With HSE06, we obtain for the point defect N$_{\mathrm{Bi}}$ in Bi$_4$Ni$_4$Hf$_3$ in I-42m (Wyckoff site 4c, atomic coordinates 0, 0.5, 0) (remark: further charges may be stable) an ε(-1/-2) − E$_v$ of 0.26 eV and an E$_c$ − ε(-1/-2) of 0.30 eV. With HSE06, we obtain for the point defect Cu$_{\mathrm{i}}$ in t-Te an ε(+1/0) − E$_v$ of 0.60 eV. With HSE06, we obtain for the point defect Sn$_{\mathrm{Ge}}$ in SnAg$_2$GeS$_4$ in Pmn2$_1$ an ε(0/-2) − E$_v$ of 1.89 eV and an E$_c$ − ε(0/-2) of 0.30 eV. Calculations on the point defect Gd$_{\mathrm{Zr}}$ in ferroelectric orthorhombic ZrO$_2$ with r2SCAN with HSE06 band edges (remark: 4f levels left out) yield an ε(0/-1) − E$_v$ of 0.72 eV and an E$_c$ − ε(0/-1) of 4.77 eV.